r2SCAN+rVV10 run on Zr-doped layered hexagonal Al0.75Sc0.25N with charge-compensating cation vacancies (Zr on 6.25%, vacancies on 2.08% of cation sites), layers held flat, lattice-matched in plane to wurtzite (0001), biaxially strained by 0%, one SQS supercell (Al32Sc12Zr3N48) finished: Q_Bader(Al), mean = 2.52 e, Q_Bader(Sc), mean = 1.86 e, Q_Bader(Zr), mean = 2.30 e, Q_Bader(N), mean = -2.29 e
r2SCAN+rVV10 run on zincblende Al0.67Sc0.33N containing substitutional Zn (2.08 at.%, cation basis) and O (2.08 at.%, anion basis), cell and ions relaxed to zero stress, single Al31Sc16ZnN47O SQS cell finished: Q_Bader(Al), mean = 2.48 e, Q_Bader(Sc), mean = 1.87 e, Q_Bader(Zn), mean = 1.05 e, Q_Bader(N), mean = -2.26 e, Q_Bader(O), mean = -1.51 e
r2SCAN+rVV10 run on (Mg, Zr) co-doped layered hexagonal AlN with 16.7% Mg and 16.7% Zr on the cation sites, layers held flat, lattice-matched in plane to wurtzite (0001), biaxially strained by -1%, one SQS supercell (Al32Mg8Zr8N48) finished: Q_Bader(Al), mean = 2.52 e, Q_Bader(Mg), mean = 1.70 e, Q_Bader(Zr), mean = 2.28 e, Q_Bader(N), mean = -2.34 e
r2SCAN+rVV10 run on polar orthorhombic (Pca21) HfO2 with Al on 6.25% of the cation sites, Gd on 6.25% of the cation sites and compensating vacancies on 3.12% of the O sites, stress-free, one quasi-random Hf28Al2Gd2O62 cell (remark: the polar phase is strongly distorted) finished: Q_Bader(Al), mean = 2.59 e, Q_Bader(Hf), mean = 2.72 e, Q_Bader(Gd), mean = 2.22 e, Q_Bader(O), mean = -1.39 e
r2SCAN+rVV10 run on polar orthorhombic (Pca21) ZrO2 with Al on 12.5% of the cation sites and compensating vacancies on 3.12% of the O sites, with the dopants clustered on neighbouring sites, stress-free, Zr28Al4O62 cell finished: Q_Bader(Al), mean = 2.59 e, Q_Bader(Zr), mean = 2.69 e, Q_Bader(O), mean = -1.38 e